At the transition-state theory on optB88-vdW//r²SCAN+rVV10 level, (cyclopentadienyl)tris(dimethylamido)hafnium adsorbed on a full inhibitor layer of 2,2,6,6-tetramethyl-3,5-heptanedione (enol) (bound by Hthd → C11H19O2* + ½ H2; 1.3 per nm²) on bare W(110) (1.48 nm² cell) (remark: not checked against measurements; with estimated vibrations) shows an Arrhenius activation energy of molecular desorption at 250 °C of 0.82 eV, a base-10 logarithm of the rate constant for desorption of the intact molecule in s⁻¹ at 150 °C of 9.4, a base-10 logarithm of the rate constant for desorption of the intact molecule in s⁻¹ at 250 °C of 11.3 and a base-10 logarithm of the rate constant for desorption of the intact molecule in s⁻¹ at 350 °C of 12.5. At the ωB97M-V//r²SCAN+rVV10 level, the etch step (*O)(*Si)(*SiH)SiH + HCl(g) → (*O)(*Si)SiHCl + *SiH2 (HCl breaking the Si-Si dimer bond; O inserted in one of its back bonds) on Si(100)-(2×1):H with one H on each dimer atom (cell area 1.18 nm²) (remark: r2SCAN+rVV10 missed its lab check on barriers) shows an activation barrier relative to the adsorbed state of 1.73 eV, a TS energy relative to separated reactants of 1.44 eV and a reverse barrier of 2.82 eV.